First-principles data

## HfO2 [Pca21], vacancy of O next to a vacancy of O, charge +1, spin 1/2, on the O site with 3 Hf at a mean 2.10 Å and the O site with 4 Hf at a mean 2.18 Å, about C1 symmetry, nucleus: Hf with 6 O at 2.04 to 2.22 Å, 6.5 Å from the atom with the most spin
hybrid DFT (HSE06) results
remark: hardly checked against measurements for such a metal; the electron may be partly the host's own; the orbital term is left out, and may be large; the isotropic part lacks core polarization
principal ¹⁷⁷Hf hyperfine value (smallest in size): 41.7 MHz
principal ¹⁷⁷Hf hyperfine value (middle in size): 44.7 MHz
principal ¹⁷⁷Hf hyperfine value (largest in size): 59.4 MHz